Task: estimate the r²SCAN result for a (100)-oriented film of ThNi (around 14 angstroms thick, outermost thorium swapped out for zirconium).
Answer: work function 3.05 eV

Q: What does rVV10 give for a (111)-oriented film of TiPt3 (around 9 angstroms thick, outermost platinum swapped out for iridium)?
A: The work function is 5.43 eV.

Task: estimate the GGA-PBE result for a (11-20)-oriented film of Y2C (diyttrium carbide) (with a thickness of about 7 Å).
Answer: work function 2.78 eV

Q: What does LDA give for a 2D sheet of WRe2S6?
A: The work function is 4.17 eV.

Task: estimate the r²SCAN result for ordered In0.5Ga0.5 (110) (Pm-3m) (15.0 Å slab).
Answer: work function 4.11 eV

Task: estimate the LDA result for Ge2SiC (11-20) (R3m) (5.3 Å slab).
Answer: work function 4.68 eV

Q: What does GGA-PBE give for CuIn2PS2 (100) (I-4m2) (6.0 Å slab) (remark: doubtful)?
A: The work function is 4.52 eV.

Q: What does GGA-PBEsol give for TaAl (010) (Cmmm) (19.0 Å slab)?
A: The work function is 4.19 eV.

Q: What does GGA-PBE give for ordered Hf0.5Ti0.5GeSi (100) (C2) (4.4 Å slab)?
A: The work function is 4.24 eV.

Q: What does GGA-PBEsol give for Fe4Ni (010) (Fmmm) (5.9 Å slab)?
A: The work function is 4.97 eV.

Task: estimate the GGA-PBE result for the (110) surface of Cu (copper) (8.8 Å slab).
Answer: work function 4.35 eV
In experiments on it, the work function is 4.7 eV (fcc, (110) face).

Q: What does r²SCAN give for NbCd3 (111) (Pm-3m) (9.8 Å slab)?
A: The work function is 4.12 eV.